Ta2NaSe4 in Imm2, #44 | DFT (r2SCAN) | transport spin polarization (negative if minority spins dominate): 0.00 % | lowest intraband plasma frequency over all polarization directions: 1.09 eV | plasma frequency maximized over polarization directions: 2.76 eV | ρλ product: 31.1 10⁻¹⁶ Ω m² | best-axis ρλ product: 21.7 10⁻¹⁶ Ω m² | ρ × λ (worst-case axis): 98.4 10⁻¹⁶ Ω m²
BaZnO2 in P3121 | Boltzmann equation in r²SCAN | fraction of the phonon thermal conductivity carried by interband tunneling at 300 K (r2SCAN BTE): 9.00 % | κL anisotropy (max/min) at 300 K from the r²SCAN phonon BTE: 1.16 | minimum over directions of the lattice thermal conductivity κl at 300 K from r2SCAN Boltzmann transport: 2.70 W/(m·K) | mean fractional phonon linewidth at T = 300 K from r²SCAN Boltzmann transport calculations: 3.20 % | average lattice thermal conductivity at 300 K (r2SCAN): 2.84 W/(m·K)
Ca2HgCdSe4 in I-42m | r²SCAN+rVV10 | ΔHf: -1.20 eV per atom
Sc2CO in R-3m, #166 | r²SCAN+rVV10 | total magnetic moment per atom: 0.00 Bohr magnetons per atom
Ni2MgLaGe2 in P-3m1, #164 | anisotropic Eliashberg theory in r²SCAN | superconducting transition temperature from anisotropic Eliashberg theory with the r2SCAN functional: 8.0 K
IrZr2(3 0 1) surface in I4/mcm, #140 | DFT (r2SCAN) | work function Φ: 3.64 eV
WSc2Ba3O9 in P-3m1, #164 | r²SCANh, of the electrons alone, at long wavelengths | Δn: 0.014 | refraction index: 2.084
TiHf2N2 in C2/m, #12 | DFT (r2SCAN) | ρ_calc: 11.04 g/cc | decomposition energy ΔEd (compound minus competing phases): 28 meV atom⁻¹ | E_coh: 7.01 eV per atom | density of states at the Fermi energy: 0.371 per eV per atom